Computed values

Rh3Li (#44)
functional: r2SCAN + spin-orbit coupling
remark: not checked against measurements
electron-phonon coupling parameter: 0.413
transport e-ph coupling strength in the a direction, λ_tr,a: 0.475
electron–phonon transport coupling parameter λ_tr for current along b: 0.429
λ_tr along the c axis: 0.441
logarithmic mean phonon energy, ω_log: 19.2 meV